When a pair made of interstitial H and a Sn-for-Si substitution in quartz (SiO<sub>2</sub>) (P3<sub>2</sub>21) (net charge -1 e) is calculated with r2SCAN, the Bader charge of O (one atom 1.4 Å from the defect's centre) is -1.50 e, the Bader charge of O (one atom 1.9 Å from the defect's centre) is -1.49 e, the Bader charge of O (one atom 2.0 Å from the defect's centre) is -1.48 e, the Bader charge of O (one atom 2.1 Å from the defect's centre) is -1.52 e, the Bader charge of Si (one atom 2.8 Å from the defect's centre) is 3.22 e and the Bader charge of Si (mean over 2 atoms 3.2 Å from the defect's centre) is 3.21 e.